Calculated properties

Within MS-PBEl, Au2RhTa (P4/mmm, tetragonal) (remark: doubtful: it includes the strain energy of another functional's geometry) is found to have a formation energy of -0.05 eV per atom.
TiZrHfSe5S (Cm, monoclinic) was studied in rev-vdW-DF2 (remark: doubtful: it includes the strain energy of another functional's geometry), where its formation energy equals -1.35 eV per atom.
Al3Co2Ru (P4/mmm, tetragonal) was studied in MS1, where its formation energy equals -0.70 eV per atom.
PtTi2 (I4/mmm, tetragonal) was studied in r²SCAN, where its bulk modulus equals 174 GPa.